First-principles data

Calculations on Nb2MoN3 (space group Cmcm) with LDA yield a volume per atom of 10.1 Å3/atom.

Calculations on the (010) surface of PtZnGa8 (space group C222) (11.5 Å film) with PBE yield a surface energy per unit area of 0.59 J m⁻².

Calculations on a (110)-oriented B2 CoFe surface (space group Pm-3m) (9.9 Å film) with PBEsol yield a surface energy per unit area of 2.66 J m⁻².

Calculations on a (010)-oriented orthorhombic NiPtSi2 surface (space group Pmc21) (5.7 Å film) with LDA yield an E_vac − EF of 5.03 eV.